DFT results

crystal & system & method & remark & sole stable charge state within the In₀.₅Ga₀.₅As band gap [e] \\
\hline
Ga dangling bond (backed by three As) with added OH near the interface of Al2O3 on In0.5Ga0.5As(110) & 0.8 Å into the In₀.₅Ga₀.₅As from interface 2, lower (110) face of In₀.₅Ga₀.₅As against Al₂O₃ & HISS & one site in one model; shallow levels aren't counted; a lower structure may be missing; the passivant also bonds to other atoms; includes a wider rearrangement of the stack & 0.00 \\